First-principles data

A Zn atom (bonded to 2 C) of intact adsorbed ZnEt2 on fluorinated m-HfO₂(1̄11) slab with 18.3 F atoms per nm² of surface (coverage 0.76 per nm²) was studied in HSE06 ΔSCF on r2SCAN+rVV10 geometries (remark: its lab check passed, but had no case like this; the surface is metastable, as it has a lower form; its calibration, in a metal, may not carry over; a bond of the surface opens), where its core-level Zn 2p3/2 binding energy (from the vacuum level of the adsorbate-free surface, calibrated to one measured line) equals 1028.11 eV.
Within r2SCAN ΔSCF on r2SCAN+rVV10 geometries, a Zn atom (in C2H5Zn; bonded to C, and to 2 Ti of the surface) of the adsorbed product of the step ZnEt2 → ZnEt* + Et* on pristine TiN(100) (coverage 0.86 per nm²) (remark: its lab check passed, but had no case like this; its calibration, in a metal, may not carry over; the product may have lower forms) is found to have a core-level Zn 2p3/2 binding energy (from the Fermi level, calibrated to one measured line) of 1021.42 eV.
Within r2SCAN ΔSCF on r2SCAN+rVV10 geometries, a surface Zn atom (bonded to 2 O, and to Cl of the adsorbate; 0.1 Å above the adsorbate-free surface's top heavy atom) beside the adsorbed product of the step TiCl3* → TiCl2* + Cl* (earlier: TiCl4 dissociates at its bond to Cl) on clean wurtzite ZnO(101̄0) (coverage 0.75 per nm²) (remark: its lab check passed, but had no case like this; its calibration, in a metal, may not carry over; the product may have lower forms) is found to have a core-level Zn 2p3/2 binding energy (from the vacuum level of the adsorbate-free surface, calibrated to one measured line) of 1027.63 eV.
Within r2SCAN ΔSCF on r2SCAN+rVV10 geometries, a Zn atom (bonded to 3 Pt of the surface) of the adsorbed product of the step ZnEt* → Zn* + Et* (earlier: ZnEt2 dissociates at its bond to Et) on adsorbate-free Pt(111) (coverage 0.94 per nm²) (remark: its lab check passed, but had no case like this; the program warned about the relaxation's electronic state; its calibration, in a metal, may not carry over; the product may have lower forms) is found to have a core-level Zn 2p3/2 binding energy (from the Fermi level, calibrated to one measured line) of 1020.86 eV.